crystal	space group	case	method	remark	result
diamond cubic silicon	-	Fe–Zn defect pair (Fe(i)–Zn(Si)), charge -1, spin 3/2, about C3v symmetry, nucleus: Si with 3 Si at 2.34 to 2.37 Å, 1 Zn at 2.42 Å and 1 Fe at 2.65 Å, 2.65 Å from the atom with the most spin, mean of 3 alike	DD-PBE0 on HSE06 geometries	-	net spin within the atom's Voronoi cell 0.042 electrons
4H-silicon carbide	-	H–vacancy defect pair (H(i)–Va(Si)), 4H polytype, charge -1, spin 1, on the hexagonal site of Si, about C3v symmetry, nucleus: Si with 4 C at 1.83 to 1.91 Å, 1.83 Å from the atom with the most spin, mean of 6 alike	DD-PBE0 on HSE06 geometries	-	net spin within the atom's Voronoi cell 0.010 electrons
beta-silicon nitride	-	Sn incorporated on the Si sublattice, charge -1, spin 1/2, about Cs symmetry, nucleus: Sn with 4 N at 2.03 to 2.11 Å, part of the defect and with the most spin	HSE	this charge is never the stable one	net spin within the atom's Voronoi cell 0.407 electrons; local s-channel spin population (PAW-sphere projection) 0.231 electrons; p-projected spin magnetization within the atom's PAW sphere 0.075 electrons; d-projected spin magnetization within the atom's PAW sphere 0.029 electrons; atomic f spin population ρf (PAW sphere) 0.020 electrons
monoclinic hafnia	-	oxygen divacancy (Va(O)–Va(O)), charge -3, spin 1/2, on the O site with 4 Hf at a mean 2.20 Å and the O site with 4 Hf at a mean 2.20 Å, about Ci symmetry, nucleus: Hf with 6 O at 2.07 to 2.28 Å, with the most spin, mean of 2 alike	PBEsol on HSE06 geometries	-	net spin within the atom's Voronoi cell 0.109 electrons
low quartz (silica)	-	H–N defect pair (H(i)–N(O)), charge -1, spin 1/2, about C1 symmetry, nucleus: Si with 4 O at 1.66 to 1.70 Å, 2.29 Å from the atom with the most spin	DD-PBE0 on HSE06 geometries	this charge is never the stable one	net spin within the atom's Voronoi cell 0.282 electrons
zinc-blende SiGe	F-43m	interstitial Fe, an ordered alloy, charge 0, spin 1, about Td symmetry, nucleus: Si with 4 Ge at 2.40 Å, 8.2 Å from the atom with the most spin, mean of 24 alike	DD-PBE0 on HSE06 geometries	-	net spin within the atom's Voronoi cell -0.001 electrons
wurtzite GaN	P63mc	Fe on Ga's site next to a vacancy of N, charge +2, spin 2, about Cs symmetry, nucleus: Ga with 4 N at 1.94 to 1.96 Å, 3.2 Å from the atom with the most spin, mean of 2 alike	r2SCAN on HSE06 geometries	-	net spin within the atom's Voronoi cell 0.011 electrons
Si2N2O	Cmc21	F on O's site next to a vacancy of Si, charge -1, spin 1, about C1 symmetry, nucleus: F with 1 Si at 1.58 Å, part of the defect, 3.01 Å from the atom with the most spin	PBEsol on HSE06 geometries	-	net spin within the atom's Voronoi cell 0.001 electrons
diamond-cubic germanium	-	vacancy, at the measured lattice, charge -3, spin 1/2, about C1 symmetry, nucleus: Ge with 4 Ge at 2.46 to 2.54 Å, 5.57 Å from the atom with the most spin	PBEsol on HSE06 geometries	probably depends on the cell's size; sensitive to the k-mesh	net spin within the atom's Voronoi cell 0.048 electrons